DFT results

According to HSEsol, Be$_8$Si$_8$Sb$_{15}$P (C2) has a calculated bandgap of 0.85 eV.
At the r2SCAN level, Lu3Pt5 (P-62m) shows a B$_0$ of 149 GPa.
At the r2SCAN+rVV10 level, MgHfBr$_6$ (P$\bar{3}$1c) shows a calculated bandgap of 3.55 eV.
At the r2SCAN level, InWO$_4$ (P$\bar{3}$m1) shows a B$_0$ of 38 GPa.
At the r2SCAN+rVV10 level, NaSn$_3$Se$_4$ (I4/mmm) shows a volume of 25.3 A^3/atom.
At the rev-vdW-DF2 level, the NbTe$_3$(001) surface (P2$_1$/m) shows a surface formation energy of 0.23 J m⁻².
According to r2SCAN+rVV10, tetradymite-type Hf$_2$PTe$_2$ has a ΔH$_f$ of -1.18 eV per atom.
At the r2SCAN+rVV10 level, NiTiF$_6$ (R$\bar{3}$) shows a max. atomic moment of 1.72 Bohr magnetons, a magnetization of 0.00 T and a min(E$_{non}$-FM) − E$_{FM}$ of -3 meV per magnetic atom.